{"compound": "HgBiAs(112̄0) slab", "space_group": "P3m1, #156", "system": "film 8.2 angstroms in thickness", "method": "HISS+SOC", "remark": "doubtful: this k-mesh is coarse for a metal", "electron affinity [eV]": 3.8}
{"compound": "MnCoS₂", "space_group": "P4̄m2, #115", "system": "isolated sheet, 1 layer thick", "method": "LDA", "density of states within about 0.2 eV of the Fermi level [states/eV per atom]": 0.675}
{"compound": "ordered InP₀.₂As₀.₈", "space_group": "I4/mmm, #139", "method": "PET-MAD-S 1.6 (machine-learned potential)", "volume [Å³/atom]": 23}
{"compound": "Sc2AgAuAl2", "space_group": "P3", "method": "rMS-RPBEl", "remark": "doubtful: it includes the strain energy of another functional's geometry", "formation energy [eV/atom]": -0.6}